Computed values

HSE06 predicts that wurtzite ZnPo (+3% biaxial strain in the (0001) plane) has a theoretical minimum direct energy gap of 0.276 eV, a strain energy of 15.01 meV/atom and a mean in-plane normal stress in the tension-positive convention of 2.509 GPa.
r2SCAN predicts that In₃Al₂As₄Sb (space group R3m) has a theoretical minimum direct energy gap of 0.495 eV.
HSE06 gives Rb2Na3Br5 (space group C2/m) a theoretical minimum direct energy gap of 5.020 eV.
HSE06 predicts that Pb₄SSe₂Te (space group I4̄2m) has a theoretical minimum direct energy gap of 1.090 eV.
DD-RSH-CAM predicts that C₃H₆NSb (space group C2/c) (at 4 GPa) has a theoretical minimum direct energy gap of 5.063 eV.
r2SCAN predicts that CaSiF₆ (space group R3̄) (remark: doubtful: it relaxed to a cell whose proportions differ from the given one's by over 8%) has a theoretical minimum direct energy gap of 8.829 eV.
B3PW91 predicts that the lanthanum bismuth molybdenum nitride LaBi₃Mo₄N₁₂ (space group C2) has a theoretical minimum direct energy gap of 2.295 eV.
LAK gives a sheet of GaB3N2P2 (+2% uniaxial strain in its plane, at right angles to a shortest lattice vector, other dimensions held) a theoretical minimum direct energy gap of 2.457 eV.
EV93 gives Cu4ZnCdGe2S2Se6 (space group Cm) (at 1.5 GPa) a theoretical minimum direct energy gap of 0.421 eV.
HSE06 gives Ca₂ZrS₂Se₂ (space group I4/mmm) a theoretical minimum direct energy gap of 0.894 eV.
HSE06 gives RbPbBi intermetallic (space group P6₃mc) (+3% biaxial strain in the (11-20) plane, other dimensions held) a theoretical minimum direct energy gap of 0.529 eV, a strain energy of 8.738 meV/atom and a mean in-plane normal stress in the tension-positive convention of 1.042 GPa.
r2SCAN gives Zn₃STe₂ (space group C222) (-2.25% biaxial strain in the (001) plane) a theoretical minimum direct energy gap of 0.881 eV.
HSE06+D3 predicts that C₆H₁₆O₁₄ (space group P1̄) (at 2 GPa) has a theoretical minimum direct energy gap of 7.341 eV.
DD-RSH-CAM gives Ruddlesden-Popper Ba2SnO4 (space group I4/mmm) a theoretical minimum direct energy gap of 5.977 eV.
HSE06 predicts that the strontium nickel oxide SrNiO₃ (space group P6₃mc) has a theoretical minimum direct energy gap of 3.135 eV.
GW (G₀W₀@PBE) predicts that the silver gold chloride AgAuCl₄ (space group C2/m) (+1.5% uniaxial strain along [001]) has a theoretical minimum direct energy gap of 2.852 eV.
revTPSS predicts that Ge₂BiSe₃ (space group C2/m) has a theoretical minimum direct energy gap of 0.401 eV.
HSE12 predicts that InAlB₂P₄ (space group P3m1) has a theoretical minimum direct energy gap of 0.828 eV.
WC predicts that the lead calcium oxide Pb₄CaO₅ (space group I4/m) has a theoretical minimum direct energy gap of 0.569 eV.
r²SCANh predicts that Al₂Te₂S₃ (space group C2/m) (on the lattice of Ga2Te2S3) has a theoretical minimum direct energy gap of 1.687 eV.
r2SCAN predicts that TaNbO5 (space group Immm) has a theoretical minimum direct energy gap of 2.493 eV.
PBEsol+D3 predicts that GeSSe (space group Ima2) has a theoretical minimum direct energy gap of 1.089 eV.
HSE06 predicts that Cd4Zn4Se7Te (space group Pmm2) has a theoretical minimum direct energy gap of 1.604 eV.
r2SCAN gives the strontium aluminum niobium oxide Sr₂AlNbO₆ (space group P4/mmm) (+2% uniaxial strain along [001], other dimensions held) a theoretical minimum direct energy gap of 1.520 eV.
r2SCAN gives Al₂GeSe (space group I4̄2d) (at 4 GPa) a theoretical minimum direct energy gap of 1.640 eV.
HSE12 gives SnGe2SiSe8 (space group P-4) (+1% biaxial strain in the (100) plane) a theoretical minimum direct energy gap of 3.024 eV.
GFN1-xTB (tight binding) gives 27H-SiC (space group P3m1) (+1% biaxial strain in the (0001) plane) a theoretical minimum direct energy gap of 3.005 eV. In the lab, unstrained SiC (cubic, F-43m) shows a smallest direct gap of 6.0 eV (300 K).
GW (G₀W₀@PBE) gives the rubidium gold selenide RbAuSe (space group Cmcm) a theoretical minimum direct energy gap of 3.098 eV.
optB88-vdW predicts that SbPbF7 (space group P-1) (at 2 GPa) has a theoretical minimum direct energy gap of 3.825 eV.
SCAN predicts that Mg2PbZnTe4 (space group Pm) has a theoretical minimum direct energy gap of 1.674 eV.
MS0 gives AgCdAlTe3 (space group Cm) a theoretical minimum direct energy gap of 0.791 eV.
rVV10 gives C₇H₄F₂Se (space group P2₁/m) a theoretical minimum direct energy gap of 1.176 eV.